DFT results

Ge(100)-(2×1):H, one H per surface dimer atom, reaction Ge-H* + Ti(OiPr)4 → Ge-OiPr* + TiH(OiPr)3 (ligand's swap with surface hydrogen), A = 1.28 nm² per surface cell
functional: r²SCAN+rVV10
remark: crowded by its periodic images
TS distance between the Ge and O atoms that become bonded: 1.89 Å
TS distance between the Ti and H atoms that become bonded: 1.83 Å
TS bond length of the Ge–H bond that is cleaved: 2.16 Å
TS bond length of the Ti–O bond that is cleaved: 2.13 Å
lower bound on the TS imaginary frequency: 53 cm^-1